amorphous In-Ga-Zn-O (In:Ga:Zn = 1:1:4), O atom (bonded to 1 Ga and 2 Zn; to 1 Ga and 3 Zn without the defect; 1.75 Å from the defect) at interstitial H (charge +1; as a hydroxyl; nearest metals Zn at 2.3 Å, Ga at 2.4 Å, Zn at 2.5 Å, Ga at 2.6 Å and Zn at 3.1 Å)
functional: r2SCAN
remark: such values missed their lab check; a learned potential made the glass; includes a lasting rearrangement of the glass
¹⁷O C_Q: 3.80 MHz
ηQ: 0.21

amorphous GaZnO_x (Ga/Zn = 1/5), O atom (bonded to 4 Zn; 3.61 Å from the defect) at an O vacancy holding two H (charge 0; as two H on metals; the missing O was bonded to 1 Ga and 3 Zn; nearest metals Ga at 1.6 Å, Zn at 2.1 Å, Zn at 2.2 Å, Zn at 3.0 Å and Zn at 3.5 Å)
functional: r2SCAN
remark: such values missed their lab check; a learned potential made the glass; includes a lasting rearrangement of the glass; the sign means little, as η is near 1
¹⁷O C_Q: -1.54 MHz
ηQ: 0.98

amorphous In-Ga oxide (In:Ga = 2:1), O atom (bonded to 3 In; 2.76 Å from the defect) at interstitial H (charge -1; as H on metal; nearest metals In at 1.7 Å, In at 2.7 Å, In at 2.9 Å, In at 3.3 Å and In at 3.4 Å)
functional: HSE06 on r2SCAN geometries
remark: such values missed their lab check; a learned potential made the glass; usually not the lowest form at this charge; includes a lasting rearrangement of the glass
¹⁷O C_Q: 4.67 MHz

amorphous In-Ga-Zn-O (In:Ga:Zn = 3:2:1), O atom (bonded to 2 In and 2 Ga at 1.86 to 2.18 Å), melt-quench model no. 5, without defects
functional: HSE06 on r2SCAN geometries
remark: such values missed their lab check; a learned potential made the glass
¹⁷O C_Q: -1.99 MHz

amorphous In-Ga-Zn-O (In:Ga:Zn = 1:2:1), O atom (bonded to 3 Ga; 3.61 Å from the defect) at an O vacancy holding one H (charge +1; as H on metal; the missing O was bonded to 1 In and 2 Zn; nearest metals Zn at 1.9 Å, In at 1.9 Å, Zn at 1.9 Å, Ga at 3.5 Å and Ga at 3.7 Å)
functional: LAK on r2SCAN geometries
remark: such values missed their lab check; a learned potential made the glass; includes a lasting rearrangement of the glass
¹⁷O C_Q: 3.80 MHz

amorphous In-Ga-Zn-O (In:Ga:Zn = 1:4:1), O atom (bonded to 1 In, 1 Ga and 2 Zn at 1.88 to 2.29 Å), melt-quench model no. 3, without defects
functional: r2SCAN
remark: such values missed their lab check; a learned potential made the glass
¹⁷O C_Q: 2.63 MHz
ηQ: 0.88

amorphous In-Ga-Zn-O (In:Ga:Zn = 2:1:2), O atom (bonded to 1 In and 2 Ga; 3.70 Å from the defect) at interstitial H (charge +1; as a hydroxyl; nearest metals Ga at 2.5 Å, Ga at 2.5 Å, Zn at 2.6 Å, In at 2.7 Å and In at 2.7 Å)
functional: LAK on r2SCAN geometries
remark: such values missed their lab check; a learned potential made the glass; includes a lasting rearrangement of the glass
¹⁷O C_Q: 5.21 MHz

amorphous In-Ga-Zn-O (In:Ga:Zn = 4:1:1), O atom (bonded to 2 In and 1 Ga; 3.57 Å from the defect) at an O vacancy (charge +2; the missing O was bonded to 2 In, 1 Ga and 1 Zn; nearest metals Zn at 2.2 Å, Ga at 2.3 Å, In at 2.5 Å, In at 2.5 Å and Ga at 3.2 Å)
functional: HSE06 on r2SCAN geometries
remark: such values missed their lab check; a learned potential made the glass; includes a lasting rearrangement of the glass
¹⁷O C_Q: 5.56 MHz

amorphous In-Ga-Zn-O (In:Ga:Zn = 2:3:1), O atom (bonded to 2 Ga and 1 Zn at 1.84 to 1.99 Å), melt-quench model no. 7, without defects
functional: r2SCAN
remark: such values missed their lab check; a learned potential made the glass
¹⁷O C_Q: 4.13 MHz
ηQ: 0.88

amorphous InGaO_x (In/Ga = 1/1), O atom (bonded to 1 In and 2 Ga; 2.62 Å from the defect) at an O vacancy (charge +2; the missing O was bonded to 1 In and 3 Ga; nearest metals Ga at 2.2 Å, Ga at 2.3 Å, Ga at 2.3 Å, In at 2.7 Å and Ga at 3.0 Å)
functional: LAK on r2SCAN geometries
remark: such values missed their lab check; a learned potential made the glass
¹⁷O C_Q: 3.71 MHz

amorphous In-Ga-Zn-O (In:Ga:Zn = 1:3:6), O atom (bonded to 4 Zn; 2.93 Å from the defect) at an O vacancy with one H 2.9 Å away (charge -1; as H on metal; the missing O was bonded to 1 Ga and 2 Zn; the metals nearest to the vacant site are Ga at 1.5 Å, Zn at 1.7 Å, Zn at 1.8 Å, Zn at 2.7 Å and Ga at 3.3 Å)
functional: LAK on r2SCAN geometries
remark: such values missed their lab check; a learned potential made the glass; metals trap two of the electrons, and in HSE06 such forms are almost never as stable as charge +1
¹⁷O C_Q: 2.24 MHz

amorphous phase of InGaZnO4 (3 K/ps quench), O atom (bonded to 1 In, 1 Ga and 2 Zn; 2.45 Å from the defect) at interstitial H (charge +1; as a hydroxyl; nearest metals In at 2.6 Å, In at 2.6 Å, In at 2.6 Å, Zn at 2.7 Å and Zn at 3.0 Å)
functional: HSE06 on r2SCAN geometries
remark: such values missed their lab check; a learned potential made the glass
¹⁷O C_Q: 4.55 MHz